DFT results

GGA-PBEsol gives the (11-20) facet of trigonal InGaAlSb3 (indium gallium aluminum antimonide) [P3m1] (8.9 Å thick film) a mean nearest-neighbour (NN) spacing of 2.680 angstrom, a z_max − z_min of the slab's atomic positions of 7.652 angstrom and a shortest interatomic contact of 2.630 angstrom. GGA-PBEsol gives the (11-20) facet of trigonal InAlN2 (indium aluminum nitride) [P3m1] (8.3 Å thick film) a mean nearest-neighbour (NN) spacing of 1.919 angstrom, a z_max − z_min of the slab's atomic positions of 7.005 angstrom and a shortest interatomic contact of 1.811 angstrom. GGA-PBEsol gives the (010) facet of orthorhombic InSc2N3 (indium scandium nitride) [Immm] (4.5 Å thick film) a mean nearest-neighbour (NN) spacing of 2.186 angstrom, a z_max − z_min of the slab's atomic positions of 2.473 angstrom and a shortest interatomic contact of 2.142 angstrom. GGA-PBE predicts that the (0001) surface of β-Sn3N4 [P63/m] (5.2 Å film) has a mean nearest-neighbour (NN) spacing of 2.028 angstrom, a z_max − z_min of the slab's atomic positions of 4.707 angstrom and a shortest interatomic contact of 1.963 angstrom.